Calculated properties

Calculations on a single Bi adatom at a B step (with a triangular microfacet) of Rh(111) with r²SCAN+rVV10 (remark: this method missed its lab check on metal adatoms; the slab's magnetism may be an artefact) yield an adatom adsorption energy at the lower step edge, referenced to the isolated atom (negative if bound) of -5.048 eV.